First-principles data

La$_2$SeS$_2$ (space group Pnma) was studied in HSE, where its atomic volume equals 25.9 Å3/atom.

Within r²SCAN+U, Mn$_2$GeO$_4$ (space group Fddd) is found to have a max. AM spin splitting of 0.60 eV, a mean altermagnetic band splitting of 0.138 eV and an energy gain of the most stable altermagnetic configuration over the lowest non-altermagnetic one of 7.5 meV per magnetic atom.